Calculated properties

PET-MAD predicts that the (001) face of V3Zn2Al7 [P4/mmm] has a transition-state energy E_TS for dissociative adsorption of H2 (ML force field for both relaxation and energies) of -0.33 eV, a MLIP molecular adsorption energy of H2 (MLIP-relaxed structures) of -0.59 eV and a machine-learned force field (MLFF) energy of side-by-side H2 dissociation products at MLFF-optimized geometries of -0.84 eV.
PET-MAD gives the (001) face of ZrGeAs [P4/nmm] a transition-state energy E_TS for dissociative adsorption of H2 (ML force field for both relaxation and energies) of 0.85 eV, a MLIP molecular adsorption energy of H2 (MLIP-relaxed structures) of -0.06 eV and a machine-learned force field (MLFF) energy of side-by-side H2 dissociation products at MLFF-optimized geometries of -0.30 eV.
PET-MAD gives the (131) face of LaNiGeSi [Cmcm] a transition-state energy E_TS for dissociative adsorption of H2 (ML force field for both relaxation and energies) of -0.38 eV, a MLIP molecular adsorption energy of H2 (MLIP-relaxed structures) of -0.50 eV and a machine-learned force field (MLFF) energy of side-by-side H2 dissociation products at MLFF-optimized geometries of -0.66 eV.
PET-MAD predicts that the (001) face of GdB2C2 [P4/mbm] has a transition-state energy E_TS for dissociative adsorption of H2 (ML force field for both relaxation and energies) of 0.54 eV, a MLIP molecular adsorption energy of H2 (MLIP-relaxed structures) of -0.30 eV and a machine-learned force field (MLFF) energy of side-by-side H2 dissociation products at MLFF-optimized geometries of 0.03 eV.